RbAuSiS₃ [C2/m, monoclinic]; r2SCAN+SOC; r2SCAN gap with the coupling 2.04 eV
CaCu₄Ga [P6̄m2, hexagonal]; r²SCAN; colour CIELAB (L*) 83; colour CIELAB (a*) 3; colour CIELAB (b*) 9; colour CIELAB (C*) 10
PtGaSn [F4̄3m, cubic]; r²SCAN; states at the Fermi level per eV per atom of its element (Pt 5d) 0.13; states at the Fermi level per eV per atom of its element (Ga 4s) 0.052; states at the Fermi level per eV per atom of its element (Ga 4p) 0.27; states at the Fermi level per eV per atom of its element (Sn 5s) 0.043; states at the Fermi level per eV per atom of its element (Sn 5p) 0.32
Zr₅FeSb₃ [P6₃/mcm, hexagonal]; r²SCAN; log moment slope with log volume 1.02; hydrostatic bulk modulus 119 GPa
BaSrGeO₄ [P2₁2₁2₁, orthorhombic]; r²SCAN; field gradient Vzz (Ba) -10.0 ×10²¹ V/m²; field gradient's asymmetry (Ba) 0.43; quadrupole coupling size (Ba) 57.0 MHz; highest NQR line (Ba) 29.4 MHz; field gradient Vzz (Sr) 4.24 ×10²¹ V/m²; field gradient's asymmetry (Sr) 0.56
CsRbPdH₂ [R3m, rhombohedral]; r2SCAN+rVV10; electrons per atom (filled shells, H 1s) 1.4; band centre from the valence band top (filled shells, H 1s) -2.44 eV
Y₂MgAl₃ [P6₃/mmc, hexagonal]; r²SCAN; mean Bader basin volume (Y) 18.2 Å³; mean Bader basin volume (Mg) 7.0 Å³; mean Bader basin volume (Al) 28.2 Å³
CaRhSbO₆ [P3̄1c, trigonal]; r²SCAN; sizes of spin moments (with spin-orbit coupling, Rh) 0.85 μB; sizes of spin moments (with spin-orbit coupling, O) 0.14 μB; net spin moment (with spin-orbit coupling) 1.99 μB per formula unit
Ca₂PdAl₆ [P3̄m1, trigonal]; r²SCAN; reflectance (450 nm) 61 %; reflectance (550 nm) 58 %; reflectance (633 nm) 61 %; reflectance (650 nm) 62 %
Y₆IrIn₂ [Amm2, orthorhombic]; r²SCAN; states at Fermi level with spin-orbit coupling 0.88 per eV per atom
Ti₂NH [P3m1, trigonal]; r²SCAN; nearest neighbours (Ti–H) 1.82 Å; nearest neighbours (Ti–N) 2.08 Å
Hf2ZrRh3 [P-3m1]; r²SCAN; wavelength (dip in reflectance) 400 nm; reflectance (dip in reflectance) 36 %
Ba₂SbS₃ [Immm, orthorhombic]; r2SCAN+rVV10; energy of formation -1.68 eV per atom
TlCoTaS3 [P21/m]; r²SCAN; volume 20.6 Å³ per atom
KRuP [P4/nmm, tetragonal]; r2SCAN+rVV10; plasma frequency 2.61 eV; rms Fermi velocity 4.54 ×10⁵ m/s; resistivity times mean free path 34.5 ×10⁻¹⁶ Ω m²; lowest plasma frequency 1.78 eV; highest plasma frequency 2.94 eV; resistivity times mean free path along best axis 29.7 ×10⁻¹⁶ Ω m²
Ag₄SCl₂ [P2₁/m, monoclinic]; r2SCAN+rVV10; energy above hull 74 meV/atom; cohesive energy 2.99 eV/atom; density 5.80 g/cm³
Y₃Pt [Cmcm, orthorhombic]; r²SCAN; magnetisation 0.14 T; spin polarisation at Fermi level 26 %
La₄SbTe₂S [P2/m, monoclinic]; r2SCAN+rVV10; states at the Fermi level per eV per atom of its element (S 3p) 0.034
La₄BiTeSe₂ [P2/m, monoclinic]; r2SCAN+rVV10; states at the Fermi level per eV per atom of its element (Se 4p) 0.045
CaLa₂S₂F₄ [I4/mmm, tetragonal]; r2SCAN shifted to the HSE06 gap; refractive index at 589 nm (across c) 2.23; refractive index at 589 nm (along c) 2.06
Y2O2IBr [P4mm]; r2SCAN+rVV10; energy of formation -3.15 eV per atom
Ba₂MnSnO₆ [Fm3̄m, cubic]; r2SCAN+U; volume 13.0 Å³ per atom
Ca2Si5N8 [Cc]; r²SCAN; mean Bader basin volume (Ca) 13.0 Å³; mean Bader basin volume (Si) 3.2 Å³; mean Bader basin volume (N) 17.3 Å³
Y₃Pt₉GaB₂ [P3̄m1, trigonal]; r²SCAN; electrons per atom (filled shells, Y 4d) 1.9; band centre from the Fermi level (filled shells, Y 4d) -3.53 eV; electrons per atom (filled shells, Pt 5d) 8.9; band centre from the Fermi level (filled shells, Pt 5d) -3.90 eV; electrons per atom (filled shells, Ga 4s) 1.1; band centre from the Fermi level (filled shells, Ga 4s) -8.05 eV
SnBiP₂ [R3̄m, rhombohedral]; r²SCAN; energy of formation 0.08 eV per atom
Hf₃Cu₂Zn₇ [R3̄m, rhombohedral]; r²SCAN; net moment 0.18 μB per atom
Pd₃Au₂Zn₂ [R3̄m, rhombohedral]; r²SCAN; mean interband ε2 from 800 to 2500 nm 30
Sc2Mg3Zr [P4/mmm]; r²SCAN; plasma frequency 2.67 eV; rms Fermi velocity 2.85 ×10⁵ m/s; resistivity times mean free path 21.9 ×10⁻¹⁶ Ω m²; lowest plasma frequency 2.19 eV; highest plasma frequency 2.88 eV; resistivity times mean free path along best axis 20.0 ×10⁻¹⁶ Ω m²
TaFe₂Pd₉ [P4/mmm, tetragonal]; r²SCAN; states at the Fermi level 0.26 per eV per atom
Ba₂Zn₆Ga₃ [P6̄2m, hexagonal]; r²SCAN; states at the Fermi level 0.45 per eV per atom
KFe(CO)3(CN)3 [R-3]; r2SCAN+SOC; valence spin splitting 0.00 meV; valence spin splitting coefficient α 0.00 eV Å; conduction spin splitting 0.00 meV; conduction spin splitting coefficient α 0.00 eV Å
weberite-type Dy₃TaO₇ [C222₁, orthorhombic]; r²SCAN; distance to the next valence band 0.06 eV